Within transition-state theory on ωB97M-V//r2SCAN+rVV10, tetraisopropoxohafnium adsorbed on AlN(0001), with NH2 on three in four of the top Al atoms and NH3 on the rest (1.00 nm² cell) (remark: not checked against measurements; crowded by its periodic images; the polar slab has an unscreened field) is found to have a molecular desorption activation energy from the local Arrhenius slope at 250 °C of 1.47 eV, a base-10 logarithm of the rate constant for desorption of the intact molecule in s⁻¹ at 150 °C of 3.2, a base-10 logarithm of the rate constant for desorption of the intact molecule in s⁻¹ at 250 °C of 6.6, a base-10 logarithm of the rate constant for desorption of the intact molecule in s⁻¹ at 350 °C of 8.9 and a base-10 logarithm of the rate constant for desorption of the intact molecule in s⁻¹ at 450 °C of 10.5.
Bis(ethylcyclopentadienyl)ruthenium adsorbed on amorphous Si$_2$N$_2$O slab bearing NH$_2$ (1.7 nm⁻²), OH (3.4 nm⁻²) and NH (3.4 nm⁻²) (slab cell with a surface area of 1.18 nm²) was studied in transition-state theory on rev-vdW-DF2//r2SCAN+rVV10 (remark: not checked against measurements; one patch of a glass that a learned potential made; the slab has a lower form), where its molecular desorption activation energy from the local Arrhenius slope at 250 °C equals 0.72 eV, its base-10 logarithm of the rate constant for desorption of the intact molecule in s⁻¹ at 150 °C equals 8.9, its base-10 logarithm of the rate constant for desorption of the intact molecule in s⁻¹ at 250 °C equals 10.5, its base-10 logarithm of the rate constant for desorption of the intact molecule in s⁻¹ at 350 °C equals 11.6 and its base-10 logarithm of the rate constant for desorption of the intact molecule in s⁻¹ at 450 °C equals 12.4.
Tetrakis(dimethylamido)hafnium adsorbed on a full inhibitor layer of methanethiol (bound by MeSH + OH* → CH3S* + H2O; 3.3 per nm²), less one molecule per cell, on amorphous HfO$_2$ with 6.7 OH/nm² (slab cell with a surface area of 1.19 nm²) was studied in transition-state theory on ωB97M-V//r2SCAN+rVV10 (remark: not checked against measurements; one patch of a glass that a learned potential made; with estimated vibrations), where its molecular desorption activation energy from the local Arrhenius slope at 250 °C equals 1.22 eV, its base-10 logarithm of the rate constant for desorption of the intact molecule in s⁻¹ at 150 °C equals 4.6, its base-10 logarithm of the rate constant for desorption of the intact molecule in s⁻¹ at 250 °C equals 7.4 and its base-10 logarithm of the rate constant for desorption of the intact molecule in s⁻¹ at 350 °C equals 9.2.
Within transition-state theory on HSE06-D3(BJ)//r2SCAN+rVV10, bis(2,4-dimethylpentadienyl)ruthenium adsorbed on amorphous WO3 with 4.1 OH per nm² (a model of tungsten's native oxide) (1.46 nm² cell) (remark: not checked against measurements; one patch of a glass that a learned potential made) is found to have a molecular desorption activation energy from the local Arrhenius slope at 250 °C of 1.10 eV, a base-10 logarithm of the rate constant for desorption of the intact molecule in s⁻¹ at 150 °C of 4.8, a base-10 logarithm of the rate constant for desorption of the intact molecule in s⁻¹ at 250 °C of 7.3, a base-10 logarithm of the rate constant for desorption of the intact molecule in s⁻¹ at 350 °C of 9.0 and a base-10 logarithm of the rate constant for desorption of the intact molecule in s⁻¹ at 450 °C of 10.2.
Within transition-state theory on rev-vdW-DF2//r2SCAN+rVV10, methoxytrimethylsilane adsorbed on amorphous Al$_2$O$_3$ with 7.2 OH/nm² (slab cell with a surface area of 1.11 nm²) (remark: not checked against measurements; one patch of a glass that a learned potential made; the slab has a lower form) is found to have a molecular desorption activation energy from the local Arrhenius slope at 250 °C of 0.91 eV, a base-10 logarithm of the rate constant for desorption of the intact molecule in s⁻¹ at 150 °C of 8.1, a base-10 logarithm of the rate constant for desorption of the intact molecule in s⁻¹ at 250 °C of 10.2, a base-10 logarithm of the rate constant for desorption of the intact molecule in s⁻¹ at 350 °C of 11.6 and a base-10 logarithm of the rate constant for desorption of the intact molecule in s⁻¹ at 450 °C of 12.6.
RuO4 adsorbed on a full inhibitor layer of butanoic acid (bound by nPrCOOH + OH* → C4H7O2* + H2O; 0.7 per nm²) on methylated amorphous SiO$_2$ with 2.8 Si-CH$_3$/nm² and 1.4 OH/nm² (model of SiOCH) (slab cell with a surface area of 1.45 nm²) was studied in transition-state theory on r2SCAN+rVV10 (remark: not checked against measurements; one patch of a glass that a learned potential made; the slab may have a lower form; with estimated vibrations), where its molecular desorption activation energy from the local Arrhenius slope at 250 °C equals 0.35 eV, its lg(A/s⁻¹) for desorption of the undissociated molecule, T = 250 °C equals 15.4, its base-10 logarithm of the rate constant for desorption of the intact molecule in s⁻¹ at 150 °C equals 11.2, its base-10 logarithm of the rate constant for desorption of the intact molecule in s⁻¹ at 250 °C equals 12.0 and its base-10 logarithm of the rate constant for desorption of the intact molecule in s⁻¹ at 350 °C equals 12.6.
Within transition-state theory on rev-vdW-DF2//r2SCAN+rVV10, MoCl5 adsorbed on a full inhibitor layer of butylphosphonic acid (bound by BuPO3H2 + OH* → PC4H10O3* + H2O; 3.4 per nm²), less one molecule per cell, on amorphous TiO$_2$ with 4.1 OH/nm² (slab cell with a surface area of 1.46 nm²) (remark: not checked against measurements; one patch of a glass that a learned potential made; the reference layer relaxed to a lower form; with estimated vibrations) is found to have a molecular desorption activation energy from the local Arrhenius slope at 400 °C of 0.99 eV, a base-10 logarithm of the rate constant for desorption of the intact molecule in s⁻¹ at 250 °C of 9.0, a base-10 logarithm of the rate constant for desorption of the intact molecule in s⁻¹ at 400 °C of 11.1 and a base-10 logarithm of the rate constant for desorption of the intact molecule in s⁻¹ at 550 °C of 12.5.
MoCl5 adsorbed on a full inhibitor layer of CF3C2H4SH (bound by CF3C2H4SH + NH2* → C3H4SF3* + NH3; 3.4 per nm²), less one molecule per cell, on a-Si$_3$N$_4$ slab terminated by NH$_2$ (4.3 nm⁻²) and NH (4.3 nm⁻²) (slab cell with a surface area of 1.16 nm²) was studied in transition-state theory on rev-vdW-DF2//r2SCAN+rVV10 (remark: not checked against measurements; one patch of a glass that a learned potential made; the reference layer relaxed to a lower form; the slab has a lower form; with estimated vibrations), where its molecular desorption activation energy from the local Arrhenius slope at 400 °C equals 0.86 eV, its base-10 logarithm of the rate constant for desorption of the intact molecule in s⁻¹ at 250 °C equals 10.0, its base-10 logarithm of the rate constant for desorption of the intact molecule in s⁻¹ at 400 °C equals 11.9 and its base-10 logarithm of the rate constant for desorption of the intact molecule in s⁻¹ at 550 °C equals 13.0.
Acetone adsorbed on clean ruthenium (0001) surface (slab cell with a surface area of 1.01 nm²) was studied in transition-state theory on rev-vdW-DF2//r2SCAN+rVV10 (remark: this method missed its lab check on desorption), where its molecular desorption activation energy from the local Arrhenius slope at 250 °C equals 1.02 eV, its base-10 logarithm of the rate constant for desorption of the intact molecule in s⁻¹ at 150 °C equals 6.4, its base-10 logarithm of the rate constant for desorption of the intact molecule in s⁻¹ at 250 °C equals 8.8, its base-10 logarithm of the rate constant for desorption of the intact molecule in s⁻¹ at 350 °C equals 10.3 and its base-10 logarithm of the rate constant for desorption of the intact molecule in s⁻¹ at 450 °C equals 11.4.
Benzoic acid adsorbed on bare Mo(110) (1.12 nm² cell) was studied in transition-state theory on r2SCAN+rVV10, where its molecular desorption activation energy from the local Arrhenius slope at 250 °C equals 4.30 eV, its lg(A/s⁻¹) for desorption of the undissociated molecule, T = 250 °C equals 19.9, its base-10 logarithm of the rate constant for desorption of the intact molecule in s⁻¹ at 150 °C equals -31.4, its base-10 logarithm of the rate constant for desorption of the intact molecule in s⁻¹ at 250 °C equals -21.6, its base-10 logarithm of the rate constant for desorption of the intact molecule in s⁻¹ at 350 °C equals -14.9 and its base-10 logarithm of the rate constant for desorption of the intact molecule in s⁻¹ at 450 °C equals -10.2.
Within transition-state theory on rev-vdW-DF2//r2SCAN+rVV10, hexamethyldisilazane adsorbed on clean TiN (100) facet (slab cell with a surface area of 1.16 nm²) (remark: not checked against measurements) is found to have a molecular desorption activation energy from the local Arrhenius slope at 250 °C of 0.68 eV, a base-10 logarithm of the rate constant for desorption of the intact molecule in s⁻¹ at 150 °C of 10.5 and a base-10 logarithm of the rate constant for desorption of the intact molecule in s⁻¹ at 250 °C of 12.1.
Within transition-state theory on optB88-vdW//r2SCAN+rVV10, (cyclopentadienyl)tris(dimethylamido)hafnium adsorbed on a full inhibitor layer of CF3COOH (bound by CF3COOH → C2O2F3* + ½ H2; 6.1 per nm²), less one molecule per cell, on bare Cu(111) (1.48 nm² cell) (remark: not checked against measurements; the adsorbed precursor is ionized, so this holds only at about one per cell; with estimated vibrations) is found to have a molecular desorption activation energy from the local Arrhenius slope at 250 °C of 1.19 eV, a base-10 logarithm of the rate constant for desorption of the intact molecule in s⁻¹ at 150 °C of 4.9, a base-10 logarithm of the rate constant for desorption of the intact molecule in s⁻¹ at 250 °C of 7.6 and a base-10 logarithm of the rate constant for desorption of the intact molecule in s⁻¹ at 350 °C of 9.4.
Tetrakis(dimethylamido)hafnium adsorbed on a full inhibitor layer of pyridine (bound by pyridine → C5H4N* + H*; 3.8 per nm²) on bare C54-TiSi$_2$(001) slab (slab cell with a surface area of 1.57 nm²) was studied in transition-state theory on r2SCAN+rVV10 (remark: not checked against measurements; the slab has a lower form; with estimated vibrations), where its molecular desorption activation energy from the local Arrhenius slope at 250 °C equals 0.63 eV, its lg(A/s⁻¹) for desorption of the undissociated molecule, T = 250 °C equals 19.1, its base-10 logarithm of the rate constant for desorption of the intact molecule in s⁻¹ at 150 °C equals 11.6 and its base-10 logarithm of the rate constant for desorption of the intact molecule in s⁻¹ at 250 °C equals 13.0.
Within transition-state theory on HSE06-D3(BJ)//r2SCAN+rVV10, HfCl4 adsorbed on a full inhibitor layer of butanethiol (bound by BuSH + OH* → C4H9S* + H2O; 3.1 per nm²) on amorphous Ta2O5 with 4.7 OH per nm² (1.27 nm² cell) (remark: not checked against measurements; one patch of a glass that a learned potential made; the slab has a lower form; with estimated vibrations) is found to have a molecular desorption activation energy from the local Arrhenius slope at 250 °C of 1.65 eV, a base-10 logarithm of the rate constant for desorption of the intact molecule in s⁻¹ at 150 °C of -2.2, a base-10 logarithm of the rate constant for desorption of the intact molecule in s⁻¹ at 250 °C of 1.6 and a base-10 logarithm of the rate constant for desorption of the intact molecule in s⁻¹ at 350 °C of 4.1.
Within transition-state theory on r2SCAN+rVV10, MoO2Cl2 adsorbed on a full inhibitor layer of (dimethylamino)trimethylsilane (bound by SiMe3(NMe2) → SiC5H14N* + ½ H2; 2.0 per nm²) on clean cobalt (0001) surface (slab cell with a surface area of 1.47 nm²) (remark: not checked against measurements; with estimated vibrations) is found to have a molecular desorption activation energy from the local Arrhenius slope at 400 °C of 2.65 eV, a lg(A/s⁻¹) for desorption of the undissociated molecule, T = 400 °C of 17.2, a base-10 logarithm of the rate constant for desorption of the intact molecule in s⁻¹ at 250 °C of -8.4, a base-10 logarithm of the rate constant for desorption of the intact molecule in s⁻¹ at 400 °C of -2.7 and a base-10 logarithm of the rate constant for desorption of the intact molecule in s⁻¹ at 550 °C of 0.9.
Within transition-state theory on optB88-vdW//r2SCAN+rVV10, MoCl5 adsorbed on a full inhibitor layer of trichloro(propyl)silane (bound by Si(nPr)Cl3 → SiC3H7* + 3 Cl*; 1.3 per nm²) on clean tungsten (110) surface (slab cell with a surface area of 1.48 nm²) (remark: not checked against measurements; the inhibitors move aside, over an unknown barrier; with estimated vibrations) is found to have a molecular desorption activation energy from the local Arrhenius slope at 400 °C of 2.93 eV, a base-10 logarithm of the rate constant for desorption of the intact molecule in s⁻¹ at 250 °C of -9.6, a base-10 logarithm of the rate constant for desorption of the intact molecule in s⁻¹ at 400 °C of -3.3 and a base-10 logarithm of the rate constant for desorption of the intact molecule in s⁻¹ at 550 °C of 0.7.